DFT results

Ta8CoTe (Pmmn); r2SCAN+rVV10; calculated band-gap energy: 0.00 eV
monoclinic ZnSiO3 pyroxene; r2SCAN; net spin moment: 0.00 Bohr magnetons per atom
BaMgI4 (Pnma); r2SCAN+rVV10; net spin moment: 0.00 Bohr magnetons per atom
BiCdO2Cl (P2_1/m); PBE; calculated density: 6.20 g cm⁻³; energy relative to competing phases: -44 meV per atom; cohesion energy: 3.40 eV per atom